We ran HSE on Co on Ga's site in wurtzite GaN [P63mc] (charge +1, spin 5/2, about C3v symmetry, nucleus: Ga with 4 N at 1.94 to 1.95 Å, 4.51 Å from the atom with the most spin, mean of 3 alike) and found that its e²qQ/h for ⁶⁹Ga is -2.26 MHz, its electric field gradient asymmetry parameter is 0.37 and its integrated spin magnetization in the atom's Voronoi volume is 0.000 electrons.